{"formula": "Ca1 O2 Sr1", "sg": "No. 164", "case": "superlattice, 3/3 stacking", "xc": "r²SCAN", "hole conductivity effective mass (directional harmonic mean) [m_0]": 1.125, "Hill-averaged shear modulus GH [GPa]": 68.19, "polycrystalline Young's modulus (Hill) [GPa]": 167.8, "VRH Poisson's ratio": 0.230, "longitudinal sound speed in the polycrystalline material [km s⁻¹]": 6.755, "polycrystalline shear wave velocity [km s⁻¹]": 3.999}
{"formula": "Cs2Cu2SSe", "sg": "Amm2", "xc": "HSE", "remark": "doubtful", "hole conductivity effective mass (directional harmonic mean) [m_0]": 0.702}